First-principles data

crystal, case, functional, remark, equilibrium charge state for EF = E_VBM of a-In₂O₃ [e], most stable charge state when EF lies at the CBM of a-In₂O₃ [e]
indium vacancy near the a-HfO₂/a-In₂O₃ interface, 3.0 Å into the amorphous In2O3 from interface 1, HSE, one site in one model; shallow levels aren't counted; includes a wider rearrangement of the stack, 3, -1